Computed values

low-cristobalite SiO2(101) (single-silanol coverage: 4.9 nm⁻²), band of the symmetric Mo-Cl stretch of Cl bonded to Mo (one mode per cell) at the reacting site before the step O-MoCl4* + AlMe3 → O-MoMeCl3* + AlMe2Cl (earlier: MoCl5 binds at O-H and loses Cl as HCl), 1.6 nm² cell; r²SCAN+rVV10 (remark: not checked against measurements); infrared intensity (per cell, field normal to the surface) 20 km/mol